Simulation summary

[PBEsol] Nb3Ta3S4O4 in Pm (remark: doubtful: the cell and its end members may not have kept one structure): E_mix (ref. Nb3S2O2 and Ta3S2O2, both Pm) = 3.272 meV/atom